Calculated properties

r²SCAN+rVV10 run on anatase TiO2 with 1 In for Ti and 1 Cl for O in 16 formula units, lowest arrangement found, stress-free, space group Pm, the ideal anatase cell's axes a ≤ b (remark: not checked against measurements; the cell is polar, so this may be a frozen ferroelectric's response; includes local shifts around the defects) finished: P_ionic from formal oxidation states = 4.8 μC/cm2
LDA run on perovskite (CaTiO3)_8 containing 6 substitutional Pb at Ca positions, one SQS supercell at zero stress, Pmm2 symmetry, apc ≤ bpc ≤ cpc (remark: not checked against measurements; functionals give different forms of the perovskite cell; the cell is polar, so this may be a frozen ferroelectric's response; one mode may be slightly unstable; includes local shifts around the defects) finished: P_ionic from formal oxidation states = 55.6 μC/cm2